Calculated properties

Y2AgAuTe (P-6m2), at 1.5 GPa
functional: HISS
remark: without LO-TO splitting
highest optical phonon frequency at Γ: 203 1/cm

Y5SbP4 (Immm), +2.25% shear strain between [010] and [001]
functional: r2SCAN+rVV10+SOC
electronic density of states near the Fermi level (within about 0.2 eV): 0.100 states/eV per atom

PdSnSb2 (Cmmm)
functional: PET-MAD-S 1.6 (machine-learned potential)
average volume per atom: 24.8 A^3/atom

cubic CsK2Sb, -2% biaxial strain in the (001) plane
functional: DFT-HSE06
calculated Eg: 1.65 eV
experiment: CsK2Sb (cubic, Fm-3m): band gap = 1.0 eV (p-type photocathode)

Ca3Ag2Ga (Cmmm, orthorhombic)
functional: PET-MAD-S 1.6 (machine-learned potential)
average volume per atom: 24.6 A^3/atom

TiFe2Co2Au (Imm2, orthorhombic), +1% biaxial strain in the (001) plane
functional: DFT (LDA)
remark: doubtful
electronic density of states near the Fermi level (within about 0.2 eV): 0.850 states/eV per atom
spin polarisation in the vicinity of the Fermi level: -40.86 %
maximum site-projected spin moment: 2.231 Bohr magnetons

ZrTi2VGe2 (P4mm, tetragonal)
functional: DFT-HSE06
electronic density of states near the Fermi level (within about 0.2 eV): 0.666 states/eV per atom

MgAg2SiS4 (I-4, tetragonal)
functional: HISS
remark: without LO-TO splitting
highest optical phonon frequency at Γ: 524 1/cm

Ru3ZnSi2 (P4/mmm, tetragonal)
functional: r2SCAN-L
electronic density of states near the Fermi level (within about 0.2 eV): 0.624 states/eV per atom

MgY2Al (Fm-3m, cubic)
functional: DFT-r2SCAN
average volume per atom: 25.0 A^3/atom

SnPt3Ge2 (P6/mmm), on the lattice of SnCo3Ge2
functional: PET-OMat-S (machine-learned potential)
remark: without LO-TO splitting
highest optical phonon frequency at Γ: 363 1/cm

Sr3VBiO8 (R3m, rhombohedral)
functional: r2SCAN+D3(BJ)-ATM
effective mass of electrons: 0.39 m_e

Ta3CN2 (Amm2)
functional: DFT-HSE06
E_form: -1.00 eV atom⁻¹

Rh (P63/mmc, hexagonal), +2% biaxial strain in the (0001) plane, other dimensions held
functional: PET-OMat-S (machine-learned potential)
energy relative to the unstrained structure: 18.57 meV atom⁻¹
mean in-plane stress σ∥ (positive = tensile): 10.07 GPa

MoNbPd4 (Pmmm, orthorhombic)
functional: r2SCAN+SOC
electronic density of states near the Fermi level (within about 0.2 eV): 0.603 states/eV per atom

Sr2TiNbO6 (I4/m, tetragonal)
functional: DFT (LDA)
electronic density of states near the Fermi level (within about 0.2 eV): 0.206 states/eV per atom

Rb2NbSeCl5 (I4mm, tetragonal)
functional: DFT-PBEsol
average ε∞: 3.786
directionally averaged long-wavelength refractive index: 1.946
lowest q = 0 optical phonon frequency ν_opt (minus sign if imaginary): 12.36 1/cm

BaLaF5 (C2/c, monoclinic)
functional: PET-MAD-S 1.6 (machine-learned potential)
lowest q = 0 optical phonon frequency ν_opt (minus sign if imaginary): 27.29 1/cm

BaIr2BP (I4mm, tetragonal)
functional: DFT-PBEsol
bulk elastic modulus: 109 GPa

LaRh2Pd4 (I4/mmm, tetragonal)
functional: DFT-PBEsol
electronic density of states near the Fermi level (within about 0.2 eV): 0.977 states/eV per atom
arithmetic mean of the Voigt and Reuss shear moduli: 54.07 GPa
isotropic Young's modulus in the Voigt–Reuss–Hill (VRH) scheme: 147.0 GPa
elastic stiffness constant C11: 225.8 GPa
elastic stiffness constant C12: 169.9 GPa
elastic stiffness constant C13: 120.8 GPa

La2CdCuSi2 (P-6m2, hexagonal)
functional: DFT-HSE06
average volume per atom: 23.3 A^3/atom

CaAg2Se2 (P-3m1, trigonal), on the lattice of SrAg2Se2
functional: mBJ
calculated Eg: 1.54 eV

MoRu3 (Pmm2, orthorhombic)
functional: PET-OMAD-S (machine-learned potential)
E_form: -0.03 eV atom⁻¹

LiIrBi2O6 (R3, rhombohedral)
functional: LAK
electronic density of states near the Fermi level (within about 0.2 eV): 0.414 states/eV per atom

Ag3Te2 (P4mm, tetragonal)
functional: DFT-r2SCAN
phonon contribution to the basal-plane electrical resistivity at room temperature: 35.48 micro-ohm cm
ρph(300 K) along c: 53.26 micro-ohm cm
dimensionless electron–phonon coupling λel-ph: 0.308
electron mean free path λ (300 K): 6.297 nm

TiAuZn2 (F-43m)
functional: PET-MAD-S 1.6 (machine-learned potential)
bulk elastic modulus: 131 GPa

Mg3GaN3 (P4/mmm, tetragonal)
functional: SevenNet-0 (machine-learned potential)
elastic stiffness constant C44: 21.92 GPa
Poisson's ratio (Voigt–Reuss–Hill average): 0.320
speed of sound (longitudinal, polycrystalline): 6.997 km/s
polycrystalline shear wave velocity: 3.601 km/s
θD from elastic constants: 525.4 K

ScTiS (P4/nmm, tetragonal)
functional: SOGGA11
magnetic moment: 0.00 Bohr magnetons per atom

K2PdSe2 (Immm, orthorhombic), on the lattice of K2PdS2
functional: DFT-PBEsol
average nearest-neighbor distance ⟨dNN⟩: 2.739 angstrom
mean distance between the selenium site and the 2 closest atoms: 2.438 angstrom

Ba3Pb3Sr2Ta4O18 (P-6, hexagonal)
functional: SevenNet-0 (machine-learned potential)
bulk elastic modulus: 80 GPa

TeS2 (R-3m, rhombohedral), -3% biaxial strain in the (0001) plane
functional: DD-PBE0
remark: doubtful: the step to a band edge, which was taken from another method's bands, may not hold here
calculated Eg: 0.98 eV

Sn2PbSi5 (P-42m, tetragonal)
functional: DFT-r2SCAN
lowest q = 0 optical phonon frequency ν_opt (minus sign if imaginary): 59.93 1/cm